First-principles data

## Au1 Mo5 Ta6 (space group Immm, No. 71)
r2SCAN results
unscreened Drude ħω_p: 3.74 eV
lowest unscreened intraband plasma energy over electric-field directions: 3.51 eV
lowest volume plasmon energy Ep: 15.71 eV
plasmonic quality factor −ε1/ε2 at 633 nm: 0.02
solar absorptance of an opaque sample: 37 %
visible transmittance T_vis at a film thickness of 10 nm: 15 %

## Ca2MgNi2 (space group Immm)
r2SCAN results
unscreened Drude ħω_p: 4.38 eV
lowest unscreened intraband plasma energy over electric-field directions: 3.74 eV
lowest volume plasmon energy Ep: 6.86 eV
plasmonic quality factor −ε1/ε2 at 633 nm: 0.29
solar absorptance of an opaque sample: 39 %
visible transmittance T_vis at a film thickness of 10 nm: 28 %

## La8AuSn2 (space group C2/m)
r2SCAN results
unscreened Drude ħω_p: 2.00 eV
lowest unscreened intraband plasma energy over electric-field directions: 1.59 eV
lowest volume plasmon energy Ep: 11.52 eV
plasmonic quality factor −ε1/ε2 at 633 nm: 0.29
solar absorptance of an opaque sample: 39 %
visible transmittance T_vis at a film thickness of 10 nm: 26 %

## SrMgIn6 (space group P4/mmm)
r2SCAN results
unscreened Drude ħω_p: 5.24 eV
lowest unscreened intraband plasma energy over electric-field directions: 4.80 eV
lowest volume plasmon energy Ep: 10.98 eV
plasmonic quality factor −ε1/ε2 at 633 nm: 0.62
solar absorptance of an opaque sample: 29 %
visible transmittance T_vis at a film thickness of 10 nm: 19 %

## LiAc2Pt4Si3 (space group P-4m2)
r2SCAN results
unscreened Drude ħω_p: 3.86 eV
lowest unscreened intraband plasma energy over electric-field directions: 2.64 eV
lowest volume plasmon energy Ep: 13.37 eV
plasmonic quality factor −ε1/ε2 at 633 nm: 0.10
solar absorptance of an opaque sample: 45 %
visible transmittance T_vis at a film thickness of 10 nm: 38 %

## Ba10 Bi4 O3 (space group I4/mmm, No. 139)
r2SCAN+rVV10 results
unscreened Drude ħω_p: 2.04 eV
lowest unscreened intraband plasma energy over electric-field directions: 1.00 eV
lowest volume plasmon energy Ep: 7.50 eV
solar absorptance of an opaque sample: 68 %
visible transmittance T_vis at a film thickness of 10 nm: 50 %
spectral width of the indefinite-permittivity range: 0.00 eV

## Al4 Cu3 In1 La2 (space group P-4m2, No. 115)
r2SCAN results
unscreened Drude ħω_p: 4.48 eV
lowest unscreened intraband plasma energy over electric-field directions: 3.30 eV
lowest volume plasmon energy Ep: 13.08 eV
solar absorptance of an opaque sample: 42 %
visible transmittance T_vis at a film thickness of 10 nm: 23 %
spectral width of the indefinite-permittivity range: 0.00 eV

## Al1 In1 Mg1 (space group C2/m, No. 12)
r2SCAN results
unscreened Drude ħω_p: 8.53 eV
lowest unscreened intraband plasma energy over electric-field directions: 6.91 eV
lowest volume plasmon energy Ep: 12.35 eV
plasmonic quality factor −ε1/ε2 at 633 nm: 2.1
solar absorptance of an opaque sample: 12 %
visible transmittance T_vis at a film thickness of 10 nm: 14 %

## Ni5 Sc1 Si2 (space group Immm, No. 71)
r2SCAN results
unscreened Drude ħω_p: 3.24 eV
lowest unscreened intraband plasma energy over electric-field directions: 3.06 eV
lowest volume plasmon energy Ep: 18.38 eV
plasmonic quality factor −ε1/ε2 at 633 nm: 0.40
solar absorptance of an opaque sample: 39 %
visible transmittance T_vis at a film thickness of 10 nm: 28 %

## Ba1 Rh1 Sn4 (space group Cmcm, No. 63)
r2SCAN results
unscreened Drude ħω_p: 4.25 eV
lowest unscreened intraband plasma energy over electric-field directions: 3.84 eV
lowest volume plasmon energy Ep: 12.93 eV
plasmonic quality factor −ε1/ε2 at 633 nm: 0.42
solar absorptance of an opaque sample: 34 %
visible transmittance T_vis at a film thickness of 10 nm: 24 %

## Ba2Ni (space group P63mc)
r2SCAN+rVV10 results
unscreened Drude ħω_p: 2.29 eV
lowest volume plasmon energy Ep: 5.68 eV
plasmonic quality factor −ε1/ε2 at 633 nm: 0.05
solar absorptance of an opaque sample: 48 %
visible transmittance T_vis at a film thickness of 10 nm: 34 %
spectral width of the indefinite-permittivity range: 0.00 eV

## Bi2 Pd7 (space group P42/mnm, No. 136)
r2SCAN results
unscreened Drude ħω_p: 3.53 eV
lowest unscreened intraband plasma energy over electric-field directions: 3.47 eV
plasmonic quality factor −ε1/ε2 at 633 nm: 0.36
solar absorptance of an opaque sample: 36 %
visible transmittance T_vis at a film thickness of 10 nm: 23 %
spectral width of the indefinite-permittivity range: 0.00 eV

## In4 Ir1 Ni1 Sr2 (space group Amm2, No. 38)
r2SCAN results
unscreened Drude ħω_p: 3.88 eV
lowest unscreened intraband plasma energy over electric-field directions: 3.02 eV
lowest volume plasmon energy Ep: 11.62 eV
plasmonic quality factor −ε1/ε2 at 633 nm: 0.19
solar absorptance of an opaque sample: 42 %
visible transmittance T_vis at a film thickness of 10 nm: 35 %

## NbNi2Ru (space group P4/mmm)
r2SCAN results
unscreened Drude ħω_p: 4.18 eV
lowest unscreened intraband plasma energy over electric-field directions: 3.70 eV
lowest volume plasmon energy Ep: 9.16 eV
plasmonic quality factor −ε1/ε2 at 633 nm: 0.11
solar absorptance of an opaque sample: 35 %
visible transmittance T_vis at a film thickness of 10 nm: 10 %

## Ag2 Ga9 Y3 (space group Immm, No. 71)
r2SCAN results
unscreened Drude ħω_p: 4.29 eV
lowest unscreened intraband plasma energy over electric-field directions: 3.85 eV
lowest volume plasmon energy Ep: 14.07 eV
solar absorptance of an opaque sample: 38 %
visible transmittance T_vis at a film thickness of 10 nm: 15 %
spectral width of the indefinite-permittivity range: 0.00 eV

## Ca2CoZnC (space group P4/mmm)
r2SCAN results
unscreened Drude ħω_p: 3.27 eV
lowest unscreened intraband plasma energy over electric-field directions: 2.51 eV
lowest volume plasmon energy Ep: 12.46 eV
solar absorptance of an opaque sample: 48 %
visible transmittance T_vis at a film thickness of 10 nm: 30 %
spectral width of the indefinite-permittivity range: 0.00 eV